Simulation summary

formula	space group	system	functional	remark	CBM depth below vacuum [eV]
InGaSSe	R3m	2D sheet, 4 layers	LDA	doubtful	5.9